Calculated properties

LaAu2AgZn2 (P-3m1) | MACE-MPA-0 (machine-learned potential) | shear modulus (Hill average) 24.83 GPa | Young's modulus (Hill average) 66.64 GPa | elastic constant C11 122.0 GPa | elastic constant C12 64.70 GPa | elastic constant C13 50.40 GPa | elastic constant C33 80.17 GPa
V2WSi2 (P4/mbm) | MACE-MPA-0 (machine-learned potential) | shear modulus (Hill average) 125.7 GPa | Young's modulus (Hill average) 317.2 GPa | elastic constant C11 414.7 GPa | elastic constant C12 162.4 GPa | elastic constant C13 146.3 GPa | elastic constant C33 290.4 GPa
tetragonal In2Zn2ScLu3 (I4mm) | PET-OMAD-S (machine-learned potential) | shear modulus (Hill average) 29.03 GPa | Young's modulus (Hill average) 76.54 GPa | highest zone-centre vibration of the computed cell 184.7 cm⁻¹ | energy of mixing from Sc2ZnIn and Lu2ZnIn in the P4/mmm structure 18.80 meV/atom | Poisson's ratio (Hill average) 0.318 | longitudinal speed of sound in a polycrystal 3.489 km/s
InAlPAs (P-4m2) | PBEsol | shear modulus (Hill average) 34.98 GPa | Young's modulus (Hill average) 89.90 GPa | elastic constant C11 124.7 GPa | elastic constant C12 31.76 GPa | elastic constant C13 54.18 GPa
monoclinic Pt6VTiSc4 (C2/m) | PET-OMat-S (machine-learned potential) | shear modulus (Hill average) 34.42 GPa | Young's modulus (Hill average) 95.55 GPa | Poisson's ratio (Hill average) 0.388 | longitudinal speed of sound in a polycrystal 4.009 km/s | transverse speed of sound in a polycrystal 1.714 km/s | elastic Debye temperature 223.8 K
Ca2Pd3Ag (R-3m) | MACE-MPA-0 (machine-learned potential) | shear modulus (Hill average) 34.31 GPa | Young's modulus (Hill average) 89.28 GPa | elastic constant C11 127.2 GPa | elastic constant C12 48.39 GPa | elastic constant C13 47.27 GPa | elastic constant C33 133.9 GPa
orthorhombic ScSeCl (Pmmn) | rVV10 | shear modulus (Hill average) 17.07 GPa | Young's modulus (Hill average) 43.56 GPa | Poisson's ratio (Hill average) 0.276
Pd6GeSi2 (P-6) | SevenNet-l3i5 (machine-learned potential) | shear modulus (Hill average) 38.88 GPa | Young's modulus (Hill average) 108.3 GPa | elastic constant C11 219.0 GPa | elastic constant C12 148.3 GPa | elastic constant C13 151.2 GPa | elastic constant C33 183.0 GPa
triclinic AuSeO3 (P-1) | r2SCAN+D3(BJ) | shear modulus (Hill average) 12.46 GPa | Young's modulus (Hill average) 32.19 GPa | Poisson's ratio (Hill average) 0.292
cubic Na4Br3F (Pm-3m) | PBEsol | shear modulus (Hill average) 13.55 GPa | Young's modulus (Hill average) 34.10 GPa | highest zone-centre vibration of the computed cell 196.6 cm⁻¹ | Poisson's ratio (Hill average) 0.258 | longitudinal speed of sound in a polycrystal 3.665 km/s | transverse speed of sound in a polycrystal 2.094 km/s
tetragonal CuNa2LiO2 (I4/mmm) | AM05 | shear modulus (Hill average) 29.68 GPa | Young's modulus (Hill average) 74.56 GPa | elastic constant C11 82.48 GPa | elastic constant C12 21.43 GPa | elastic constant C13 13.77 GPa
orthorhombic BaCaSiBi (Pmmm) | PET-OMAD-S (machine-learned potential) | shear modulus (Hill average) 27.54 GPa | Young's modulus (Hill average) 66.52 GPa | Poisson's ratio (Hill average) 0.207 | longitudinal speed of sound in a polycrystal 3.592 km/s | transverse speed of sound in a polycrystal 2.182 km/s | elastic Debye temperature 231.7 K
rhombohedral GaPd2La (R-3m) | MACE-MPA-0 (machine-learned potential) | shear modulus (Hill average) 26.57 GPa | Young's modulus (Hill average) 71.53 GPa | elastic constant C11 126.1 GPa | elastic constant C12 63.32 GPa | elastic constant C13 55.49 GPa | elastic constant C33 102.2 GPa
Ba2PtO4 (Pbam) | vdW-DF-cx | shear modulus (Hill average) 36.31 GPa | Young's modulus (Hill average) 96.92 GPa | Poisson's ratio (Hill average) 0.335 | longitudinal speed of sound in a polycrystal 4.290 km/s | transverse speed of sound in a polycrystal 2.138 km/s
tetragonal Al6P5As (P-4m2) | PET-OMAD-S (machine-learned potential) | shear modulus (Hill average) 41.43 GPa | Young's modulus (Hill average) 106.0 GPa | elastic constant C11 143.9 GPa | elastic constant C12 35.18 GPa | elastic constant C13 61.39 GPa | elastic constant C33 117.1 GPa
trigonal Cd4Be2SeTe5 (P3m1) | PBEsol | shear modulus (Hill average) 17.32 GPa | Young's modulus (Hill average) 46.24 GPa | elastic constant C11 68.69 GPa | elastic constant C12 31.85 GPa | elastic constant C13 32.43 GPa
cubic CuSnGe (F-43m) | PBEsol | shear modulus (Hill average) 6.22 GPa | Young's modulus (Hill average) 18.20 GPa | elastic constant C11 119.0 GPa | elastic constant C12 65.83 GPa | elastic constant C44 0.80 GPa | Drude plasma energy (mean over directions) 8.862 eV
tetragonal Ga3AlRh6Fe2 (I4mm) | PET-OMat-S (machine-learned potential) | shear modulus (Hill average) 73.83 GPa | Young's modulus (Hill average) 194.9 GPa | highest zone-centre vibration of the computed cell 302.9 cm⁻¹ | energy of mixing from FeRh3Al2 and FeRh3Ga2 in the P4/mmm structure 0.658 meV/atom | Poisson's ratio (Hill average) 0.320 | longitudinal speed of sound in a polycrystal 5.359 km/s
Ba2AgSbO6 (I4/m) | SevenNet-l3i5 (machine-learned potential) | shear modulus (Hill average) 29.64 GPa | Young's modulus (Hill average) 80.21 GPa | elastic constant C11 164.2 GPa | elastic constant C12 69.63 GPa | elastic constant C13 74.37 GPa | elastic constant C33 91.71 GPa
cubic TaIn3S4 (I-43m) | PBEsol | shear modulus (Hill average) 6.36 GPa | Young's modulus (Hill average) 17.65 GPa | elastic constant C11 56.04 GPa | elastic constant C12 11.31 GPa | elastic constant C44 1.73 GPa
tetragonal CuAsO4 (I-4) | PET-MAD-S 1.6 (machine-learned potential) | shear modulus (Hill average) 29.77 GPa | Young's modulus (Hill average) 72.92 GPa | elastic constant C11 148.9 GPa | elastic constant C12 -31.56 GPa | elastic constant C13 33.23 GPa | elastic constant C33 47.19 GPa
tetragonal SnZnCa2N (P4/mmm) | MACE-MPA-0 (machine-learned potential) | shear modulus (Hill average) 41.81 GPa | Young's modulus (Hill average) 101.7 GPa | elastic constant C11 93.20 GPa | elastic constant C12 23.01 GPa | elastic constant C13 39.58 GPa | elastic constant C33 179.4 GPa
B1 lanthanum monoselenide | PET-OMAD-S (machine-learned potential) | shear modulus (Hill average) 18.89 GPa | Young's modulus (Hill average) 52.79 GPa | elastic constant C11 181.2 GPa | elastic constant C12 37.68 GPa | elastic constant C44 4.12 GPa | Poisson's ratio (Hill average) 0.397
monoclinic Cu4PbBaO6 (C2/m) | SevenNet-0 (machine-learned potential) | shear modulus (Hill average) 34.56 GPa | Young's modulus (Hill average) 91.65 GPa | highest zone-centre vibration of the computed cell 515.4 cm⁻¹ | Poisson's ratio (Hill average) 0.326 | longitudinal speed of sound in a polycrystal 4.550 km/s | transverse speed of sound in a polycrystal 2.313 km/s
cubic ZnBa2SeO6 (Fm-3m) | PBEsol | shear modulus (Hill average) 60.26 GPa | Young's modulus (Hill average) 157.2 GPa | elastic constant C11 174.4 GPa | elastic constant C12 113.7 GPa | elastic constant C44 95.05 GPa | Poisson's ratio (Hill average) 0.304
triclinic TaSn2Sb3O12 (P1) | MACE-MPA-0 (machine-learned potential) | shear modulus (Hill average) 57.12 GPa | Young's modulus (Hill average) 141.5 GPa | highest zone-centre vibration of the computed cell 830.1 cm⁻¹ | energy of mixing from SnSb2O6 and SnTa2O6 in the C2/c structure -8.359 meV/atom | Poisson's ratio (Hill average) 0.239 | longitudinal speed of sound in a polycrystal 5.014 km/s
tetragonal Pt4RuFe3 (I4/mmm) | MACE-MPA-0 (machine-learned potential) (remark: not the ground state) | shear modulus (Hill average) 110.4 GPa | Young's modulus (Hill average) 286.4 GPa | highest zone-centre vibration of the computed cell 219.0 cm⁻¹ | Poisson's ratio (Hill average) 0.297 | longitudinal speed of sound in a polycrystal 5.011 km/s | transverse speed of sound in a polycrystal 2.693 km/s
Pd2Au2Sn (I4/mmm) | PET-OMAD-S (machine-learned potential) | shear modulus (Hill average) 17.23 GPa | Young's modulus (Hill average) 49.82 GPa | elastic constant C11 155.2 GPa | elastic constant C12 154.1 GPa | elastic constant C13 146.5 GPa | elastic constant C33 190.3 GPa
rhombohedral Al3InP2Sb2 (R3m) | PET-OMat-S (machine-learned potential) | shear modulus (Hill average) 30.93 GPa | Young's modulus (Hill average) 78.35 GPa | elastic constant C11 101.0 GPa | elastic constant C12 34.95 GPa | elastic constant C13 29.11 GPa | elastic constant C33 115.9 GPa
Mg2La3Sn (Cmmm) | PET-OMat-S (machine-learned potential) | shear modulus (Hill average) 16.86 GPa | Young's modulus (Hill average) 44.21 GPa | Poisson's ratio (Hill average) 0.311 | longitudinal speed of sound in a polycrystal 3.429 km/s | transverse speed of sound in a polycrystal 1.796 km/s | elastic Debye temperature 190.5 K
cubic Al2CuPt (Fm-3m) | PET-OMAD-S (machine-learned potential) | shear modulus (Hill average) 24.63 GPa | Young's modulus (Hill average) 70.12 GPa | elastic constant C11 152.9 GPa | elastic constant C12 152.1 GPa | elastic constant C44 80.21 GPa | Poisson's ratio (Hill average) 0.423
orthorhombic Al2La2Ca (Cmmm) | PET-MAD-S 1.6 (machine-learned potential) | shear modulus (Hill average) 15.06 GPa | Young's modulus (Hill average) 38.53 GPa | Poisson's ratio (Hill average) 0.279 | longitudinal speed of sound in a polycrystal 3.540 km/s | transverse speed of sound in a polycrystal 1.960 km/s | elastic Debye temperature 205.9 K